Simulation summary

[transition-state theory with Eckart tunneling on PBE0-D3(BJ)//ωB97X-D3(BJ)] the gas-phase protolysis Zn(C2H5)2 + N2H4 → Zn(NH2NH)(C2H5) + C2H6 (remark: the same calculation in ωB97M-V missed its lab check on rates): log10 rate constant (cm3 molecule-1 s-1, 100 °C, high-P limit) = -26.0, log10 rate constant (cm3 molecule-1 s-1, 200 °C, high-P limit) = -23.7, log10 rate constant (cm3 molecule-1 s-1, 300 °C, high-P limit) = -22.1, log10 rate constant (cm3 molecule-1 s-1, 400 °C, high-P limit) = -20.9
[r2SCAN-D4/SMD//B3LYP-D4] wet-etch step in which aqueous H2O2 breaks the Al-O bond of the Al2O3 cluster model AlF2(H2O)-OAl(OH)2(H2O) while keeping its own O-O bond, 3 further explicit waters, etchant at 1 mol/L, a path on which the metal first binds the new group (remark: this method missed its lab check; the change with temperature is unreliable; the metal has fewer neighbors than in many solids, so may react far more easily than its film; the metal may hold too few waters; ωB97M-V's barriers on metals are below measured ones; forms with a further bridge, which can be much lower, were left out): common logarithm of the transition-state theory (TST) rate per bond per second in 1 molar etchant at 80 °C = 5.5